formula & symmetry & method & result \\
\hline
Bi2 Se3 & R$\bar{3}$c & r2SCAN+rVV10 & Bi 6s PDOS per atom integrated over occupied states 2.0; centroid of the occupied Bi 6s PDOS (E$_{VBM}$ = 0) -10.60 eV; Bi 6p PDOS per atom integrated over occupied states 2.3; Se 4p PDOS per atom integrated over occupied states 4.6; centroid of the occupied Se 4p PDOS (E$_{VBM}$ = 0) -2.39 eV \\
Sr3Pt7Ga2 & R-3m & DFT (r2SCAN) & ρ × λ (worst axis) 29.1 ×10⁻¹⁶ Ω m² \\
Au3 Bi2 Ga1 & Imm2 & DFT (r2SCAN) & EFG tensor eigenvalue V$_{zz}$ for Ga -2.51 ×10²¹ V/m²; asymmetry parameter of the electric field gradient at Ga 0.76; magnitude of the Ga quadrupole coupling constant 10.4 MHz; highest nuclear quadrupole resonance frequency of gallium 5.66 MHz; EFG tensor eigenvalue V$_{zz}$ for Bi 14.2 ×10²¹ V/m²; asymmetry parameter of the electric field gradient at Bi 0.09 \\
C$_8$H$_{10}$Li$_4$O$_{13}$ & C222$_1$ & r2SCAN with spin–orbit coupling & valence-band spin-splitting energy 0.00 meV; conduction-electron spin splitting 0.00 meV \\
Pt2 Zn1 & C2/m & DFT (r2SCAN) & real part of the dielectric function at 633 nm -1.3; Im(ε) at 633 nm 25 \\
Al2 Mn1 Ta1 & P4mm & DFT (r2SCAN) & heat of formation -0.2 eV per atom \\
KNbB2O6 & Pmn21 & DFT (r2SCAN) & K 3p PDOS per atom integrated over occupied states 6.0; centroid of the occupied K 3p PDOS (E$_{VBM}$ = 0) -11.52 eV; Nb 4d PDOS per atom integrated over occupied states 2.6; centroid of the occupied Nb 4d PDOS (E$_{VBM}$ = 0) -3.54 eV; B 2p PDOS per atom integrated over occupied states 1.0; centroid of the occupied B 2p PDOS (E$_{VBM}$ = 0) -4.49 eV \\
Co2 Sc2 Sn1 & Immm & r2SCAN with spin–orbit coupling & anisotropy constant K 1.10 MJ/m³; magnetic anisotropy energy (MAE) 0.30 meV per magnetic atom; spin magnetization 0.15 T \\